Formula  System  Functional  Remark  Reaction energy per F atom for HF(g) → F* + ½ H2(g), negative if exothermic [eV]
F-covered Cu(100) surface  10.2 at./nm² of F  RPBE on rescaled rev-vdW-DF2 geometries  the same calculation in rev-vdW-DF2 missed its lab check on pure metals  0.08
a layer of atomic F on the stepped Rh(211) surface  5.6 F atoms/nm²  BEEF-vdW on rescaled rev-vdW-DF2 geometries  the same calculation in rev-vdW-DF2 missed its lab check on pure metals  -0.15